Ca2La4Hf2ON [I4/mmm] by HSE06 hybrid DFT (remark: without LO-TO splitting) → highest phonon wavenumber at q = 0 (without LO–TO splitting) 412 cm-1
Al2PAs [Pmc21, No. 26] by DFT (PBEsol) → lowest q = 0 optical phonon frequency ν_opt (minus sign if imaginary) 70.51 cm-1, direction-averaged lattice contribution to the thermal conductivity at 300 K 37.39 W/(m K), mean phonon thermal conductivity κph at 300 K, excluding phonon-isotope scattering 37.39 W/(m K)
RuBaAsO6 [P312, No. 149] by PBEsol+SOC (remark: not the ground state) → magnetic moment per atom 0.30 μB per atom
PbB2HfSe6 [R-3, No. 148] by DD-RSH-CAM → calculated band gap 1.93 eV
barium fluorogermanate [R-3m, No. 166] by HSE06+BSE → binding energy of the lowest zero-momentum exciton 2.265 eV, lowest bright exciton energy 7.076 eV, RI at 589 nm (incl. excitons) 1.562
NbTl3O4 [Imm2, No. 44], at p = 2 GPa by DFT (PBEsol) → lowest q = 0 optical phonon frequency ν_opt (minus sign if imaginary) 32.41 cm-1, direction-averaged optical dielectric constant 5.840, directionally averaged long-wavelength refractive index 2.417
B7P2As3Sb2 [R3m, No. 160], (11-20)-plane biaxial strain: +1.2% by HSE06 hybrid DFT → calculated Eg^dir 1.982 eV, ΔE vs. the undeformed cell 4.461 meV/atom, ⟨σ∥⟩ (tension positive) 4.112 GPa
V2ZrScP2 [I4mm, No. 107] by r2SCAN meta-GGA → lowest q = 0 optical phonon frequency ν_opt (minus sign if imaginary) 174.1 cm-1
BaMgS2O8 [R-3], -1.2% biaxial strain in the (10-10) plane by DFT (PBEsol) → ΔE vs. the undeformed cell 1.224 meV/atom, ⟨σ∥⟩ (tension positive) -1.322 GPa
ScRuRh2B [P4/mmm] by revTPSS → cell volume per atom 13.6 Å³ per atom
Co2Gd2Si3Ge3 [C2, No. 5] by PBEsol+U → magnetic moment per atom 1.40 μB per atom
SnCrO4 [P213, No. 198] by r2SCAN+rVV10 → calculated band gap 1.83 eV